According to harmonic transition-state theory on RPBE//rev-vdW-DF2, the reaction Zr(N(CH3)2)* → Zr* + N(CH3)2* on Al-terminated D023-ZrAl3(110) (remark: the barrier may be too low, as DFT didn't follow the whole path; an earlier saddle may be higher) has a log10 of the forward rate constant in s⁻¹ (200 °C) of -1.2, a log10 of the forward rate constant in s⁻¹ (300 °C) of 1.1, a log10 of the forward rate constant in s⁻¹ (400 °C) of 2.7 and a log10 of the backward rate constant in s⁻¹ (300 °C, per site at unit coverages) of 5.1.
According to harmonic transition-state theory on r²SCAN+rVV10//rev-vdW-DF2, the reaction Rh(C2H4)2(Cp)* → Rh(cyclo[CCHCHCHCH])(C2H4)2* + H* on Rh(211) precovered with 11.2 H per nm² (simulation cell of 1.78 nm² in the surface plane) (remark: the same calculation in rev-vdW-DF2 missed its lab check on clean surfaces' barriers; an adsorbate's ring lies on the surface, and has nearly left its metal; an adsorbed state may be short-lived; the slab's lower magnetic state isn't used; may be too fast, as any rise to the separated fragments isn't counted) has a log10 of the forward rate constant in s⁻¹ (200 °C) of 6.3, a log10 of the forward rate constant in s⁻¹ (300 °C) of 7.5 and a log10 of the forward rate constant in s⁻¹ (400 °C) of 8.3.
According to harmonic transition-state theory on rev-vdW-DF2, the decomposition of CH3C(O)CHCCH* to CH2C(O)CHCCH* and H* on the Sc/Si-terminated (010) surface of ScSi indexed with c < a < b (remark: this method missed its lab check on barriers) has a log10 of the forward rate constant in s⁻¹ (200 °C) of 3.5, a log10 of the forward rate constant in s⁻¹ (300 °C) of 5.0, a log10 of the forward rate constant in s⁻¹ (400 °C) of 6.1 and a log10 of the backward rate constant in s⁻¹ (300 °C, per site at unit coverages) of 5.4.
According to harmonic transition-state theory on r²SCAN+rVV10//rev-vdW-DF2, SiH3N(CH3)2(ad) → SiH2N(CH3)2(ad) + H(ad) on Co/Si-terminated CoSi(100) precovered with PF3 at 4.3 × 10¹⁴ cm⁻² (simulation cell of 1.17 nm² in the surface plane) (remark: the same calculation in rev-vdW-DF2 missed its lab check on clean surfaces' barriers; an adsorbed state may be short-lived; the slab's lower magnetic state isn't used; may be too fast, as any rise to the separated fragments isn't counted) has a log10 of the forward rate constant in s⁻¹ (200 °C) of 11.4, a log10 of the forward rate constant in s⁻¹ (300 °C) of 11.5 and a log10 of the forward rate constant in s⁻¹ (400 °C) of 11.6.
At the harmonic transition-state theory on rev-vdW-DF2 level, P(CH3)3* dissociating to P(CH3)2* + CH3* on Al/Cu-terminated η2 CuAl(001) in the b < c < a axis convention (remark: this method missed its lab check on barriers) shows a log10 of the forward rate constant in s⁻¹ (200 °C) of -4.1, a log10 of the forward rate constant in s⁻¹ (300 °C) of -1.0, a log10 of the forward rate constant in s⁻¹ (400 °C) of 1.2, a log10 of the backward rate constant in s⁻¹ (300 °C, per site at unit coverages) of -7.0 and a log10 of the reaction probability per collision from the gas (300 °C) of -6.0.
According to harmonic transition-state theory on RPBE//rev-vdW-DF2, the reaction Ru(PhEt)(chd)* → Ru(cyclo[C(CH2CH2)CHCHCHCHCH])(chd)* + H* on Ru(10-15) (PhEt: ethylbenzene, chd: 1,3-cyclohexadiene) (remark: a bond is so stretched that an adsorbate may be little more than its pieces; an adsorbate's ring lies on the surface, and has nearly left its metal) has a log10 of the forward rate constant in s⁻¹ (200 °C) of 7.0, a log10 of the forward rate constant in s⁻¹ (300 °C) of 7.9 and a log10 of the forward rate constant in s⁻¹ (400 °C) of 8.6.
At the harmonic transition-state theory on optB88-vdW//rev-vdW-DF2 level, NiCl2(ad) → NiCl(ad) + Cl(ad) on Al/Ni-terminated NiAl(110) precovered with C2H5 at 5.3 × 10¹⁴ cm⁻² (simulation cell of 0.94 nm² in the surface plane) (remark: the same calculation in rev-vdW-DF2 missed its lab check on clean surfaces' barriers; the layer rearranges into a lower form than its reference; the layer has a lower arrangement that the search missed; the saddle has no imaginary mode on a rigid slab; counts from the reactant's rearranged layer; the top may be too high, as its layer is in a higher form than the reactant's) shows a log10 of the forward rate constant in s⁻¹ (200 °C) of 9.2, a log10 of the forward rate constant in s⁻¹ (300 °C) of 9.8 and a log10 of the forward rate constant in s⁻¹ (400 °C) of 10.3.
According to harmonic transition-state theory on rev-vdW-DF2, the reaction MoH2Cp2* + H* → MoH2(Cp)* + CpH* on Mo(110) (remark: this method missed its lab check on barriers; an adsorbate's ring lies on the surface, and has nearly left its metal; the saddle is only one stage's, and another may be higher; the barrier may be far too high, as the path may not begin at the reactant's lowest pose; DFT didn't follow the whole path) has a log10 of the forward rate constant in s⁻¹ (200 °C, per site at unit coverages) of 0.2, a log10 of the forward rate constant in s⁻¹ (300 °C, per site at unit coverages) of 2.5 and a log10 of the forward rate constant in s⁻¹ (400 °C, per site at unit coverages) of 4.1.
At the harmonic transition-state theory on RPBE//rev-vdW-DF2 level, the elementary step CH2N* → CH2* + N* on the Al/Cu-terminated θ-CuAl2(101) surface shows a log10 of the forward rate constant in s⁻¹ (200 °C) of 1.4, a log10 of the forward rate constant in s⁻¹ (300 °C) of 3.6 and a log10 of the forward rate constant in s⁻¹ (400 °C) of 5.1.
According to harmonic transition-state theory on RPBE//rev-vdW-DF2, Si3H8* dissociation into SiH3SiH2SiH2* and H* on Si-terminated NiSi2(111) with 15.6 preadsorbed Ni atoms per nm² (simulation cell of 1.15 nm² in the surface plane) (remark: an adsorbate has partly split; it may split as it lands) has a log10 of the forward rate constant in s⁻¹ (200 °C) of 11.2, a log10 of the forward rate constant in s⁻¹ (300 °C) of 11.6 and a log10 of the forward rate constant in s⁻¹ (400 °C) of 11.9.
According to harmonic transition-state theory on rev-vdW-DF2, the reaction Ir(acac)(CO)2* → Ir(acac)(CO)* + CO* on Ir(111) precovered with 15.5 Zn per nm² (1.61 nm² cell, acac: acetylacetonate) (remark: this method missed its lab check on clean surfaces' barriers; may be too fast, as any rise to the separated fragments isn't counted) has a log10 of the forward rate constant in s⁻¹ (200 °C) of 1.4, a log10 of the forward rate constant in s⁻¹ (300 °C) of 3.6, a log10 of the forward rate constant in s⁻¹ (400 °C) of 5.1 and a log10 of the reaction probability per collision from the gas (300 °C) of -7.0.
According to harmonic transition-state theory on rev-vdW-DF2, the reaction HfCpCl3* → HfCl3* + (Cp)* on Hf/N-terminated HfN(100) (remark: this method missed its lab check on barriers; DFT didn't follow the whole path) has a log10 of the forward rate constant in s⁻¹ (200 °C) of 5.1, a log10 of the forward rate constant in s⁻¹ (300 °C) of 6.5, a log10 of the forward rate constant in s⁻¹ (400 °C) of 7.6, a log10 of the backward rate constant in s⁻¹ (300 °C, per site at unit coverages) of 8.8 and a log10 of the reaction probability per collision from the gas (300 °C) of 0.0.
According to harmonic transition-state theory on optB88-vdW//rev-vdW-DF2, CH2CHCH2(a) → CH2CCH2(a) + H(a) on the Pt(111) facet (remark: the same calculation in rev-vdW-DF2 missed its lab check on barriers) has a log10 of the forward rate constant in s⁻¹ (200 °C) of 5.1, a log10 of the forward rate constant in s⁻¹ (300 °C) of 6.5, a log10 of the forward rate constant in s⁻¹ (400 °C) of 7.6 and a log10 of the backward rate constant in s⁻¹ (300 °C, per site at unit coverages) of 7.8.
At the harmonic transition-state theory on rev-vdW-DF2 level, the reaction Ni(EtCp)2* → Ni(EtCp)* + (EtCp)* on Al-terminated Ni2Al3(10-11) (remark: this method missed its lab check on barriers; DFT didn't follow the whole path; the saddle is mainly another motion than the bond's breaking) shows a log10 of the forward rate constant in s⁻¹ (200 °C) of 5.2, a log10 of the forward rate constant in s⁻¹ (300 °C) of 6.6, a log10 of the forward rate constant in s⁻¹ (400 °C) of 7.6, a log10 of the backward rate constant in s⁻¹ (300 °C, per site at unit coverages) of -21.8 and a log10 of the reaction probability per collision from the gas (300 °C) of 0.0.
According to harmonic transition-state theory on optB88-vdW//rev-vdW-DF2, the reaction Ru(CH3C(O)CHC(CH2)O)(acac)2* → Ru(acac)2* + CH3C(O)CHC(CH2)O* on Al/Ru-terminated RuAl(110) (acac: acetylacetonate) (remark: the same calculation in rev-vdW-DF2 missed its lab check on barriers; a much lower path may exist; the saddle is mainly another motion than the bond's breaking) has a log10 of the forward rate constant in s⁻¹ (200 °C) of -0.9, a log10 of the forward rate constant in s⁻¹ (300 °C) of 1.4, a log10 of the forward rate constant in s⁻¹ (400 °C) of 3.0 and a log10 of the backward rate constant in s⁻¹ (300 °C, per site at unit coverages) of -2.1.
According to harmonic transition-state theory on rev-vdW-DF2, the reaction PtCl2(CO)2* → PtCl2(CO)* + CO* on Si-terminated PtSi(011) (axes b < a < c) precovered with 3.8 N(CH3)2 per nm² (simulation cell of 1.58 nm² in the surface plane) (remark: this method missed its lab check on clean surfaces' barriers; an adsorbed state may be short-lived; it may split as it lands; DFT didn't follow the whole path; may be too fast, as any rise to the separated fragments isn't counted) has a log10 of the forward rate constant in s⁻¹ (200 °C) of 9.3, a log10 of the forward rate constant in s⁻¹ (300 °C) of 10.1 and a log10 of the forward rate constant in s⁻¹ (400 °C) of 10.7.
According to harmonic transition-state theory on r²SCAN+rVV10//rev-vdW-DF2, SiH2Cl2(ad) → SiHCl2(ad) + H(ad) on Ni-terminated δ-Ni2Si(100) (axis lengths b < a < c) with Ni precoverage 22.9 nm⁻² (simulation cell of 1.05 nm² in the surface plane) (remark: the same calculation in rev-vdW-DF2 missed its lab check on clean surfaces' barriers; may include the slab's own magnetism; an adsorbed state may be short-lived; it may split as it lands; the saddle is mainly another motion than the bond's breaking) has a log10 of the forward rate constant in s⁻¹ (200 °C) of 11.9, a log10 of the forward rate constant in s⁻¹ (300 °C) of 11.9 and a log10 of the forward rate constant in s⁻¹ (400 °C) of 12.0.
According to harmonic transition-state theory on RPBE//rev-vdW-DF2, the reaction Rh(CH2CHCH2)(CO)2* → Rh(CO)2* + CH2CHCH2* on Si-terminated MnP-type RhSi(011) (axes b < a < c) precovered with 7.6 CH3 per nm² (simulation cell of 1.58 nm² in the surface plane) (remark: the layer rearranges into a higher form than its reference, and a lower one may exist; the saddle has no imaginary mode on a rigid slab; the search may have missed a lower arrangement of the layer; may be too fast, as any rise to the separated fragments isn't counted; the reactant is unbound in this method, so this means little) has a log10 of the forward rate constant in s⁻¹ (200 °C) of 13.0, a log10 of the forward rate constant in s⁻¹ (300 °C) of 13.1 and a log10 of the forward rate constant in s⁻¹ (400 °C) of 13.1.
At the harmonic transition-state theory on RPBE//rev-vdW-DF2 level, bond scission in adsorbed SiCl3F yielding SiCl2F* + Cl* on the Si/Ti-terminated (131) plane of the C54 polymorph of TiSi2 (Miller indices for a < b < c) (remark: the reactant is unbound in this method, so this means little) shows a log10 of the forward rate constant in s⁻¹ (200 °C) of 9.8, a log10 of the forward rate constant in s⁻¹ (300 °C) of 10.3 and a log10 of the forward rate constant in s⁻¹ (400 °C) of 10.7.
At the harmonic transition-state theory on r²SCAN+rVV10//rev-vdW-DF2 level, the reaction CH3NCH2* → CH3NCH* + H* on Co/Si-terminated CoSi2(110) (remark: the same calculation in rev-vdW-DF2 missed its lab check on barriers) shows a log10 of the forward rate constant in s⁻¹ (200 °C) of 8.8, a log10 of the forward rate constant in s⁻¹ (300 °C) of 9.6, a log10 of the forward rate constant in s⁻¹ (400 °C) of 10.1, a log10 of the backward rate constant in s⁻¹ (300 °C, per site at unit coverages) of 8.8 and a log10 of the reaction probability per collision from the gas (300 °C) of 0.0.
According to harmonic transition-state theory on r²SCAN+rVV10//rev-vdW-DF2, the reaction Ta(NH)F5* → Ta(NH)F4* + F* on N-terminated ε-TaN(10-11) (remark: the same calculation in rev-vdW-DF2 missed its lab check on barriers) has a log10 of the forward rate constant in s⁻¹ (200 °C) of 11.5, a log10 of the forward rate constant in s⁻¹ (300 °C) of 11.8, a log10 of the forward rate constant in s⁻¹ (400 °C) of 11.9 and a log10 of the backward rate constant in s⁻¹ (300 °C, per site at unit coverages) of 1.3.